Simulation summary

DFT-HSE06 gives Fe<sub>3</sub>TlK<sub>2</sub>O<sub>6</sub> [C2/m] a calculated band-gap energy of 2.62 eV.
r2SCAN+rVV10 gives CrTeBr [Pmmn] (remark: the magnetic order is undecided) a net magnetization of 1.02 μ_B/atom.
DFT-r2SCAN predicts that PbPd<sub>2</sub>BaAs [I4/mmm] has an atomic volume of 23.4 A^3/atom.
DFT-HSE06 gives matlockite-type calcium hydride bromide a calculated min. direct gap of 5.19 eV.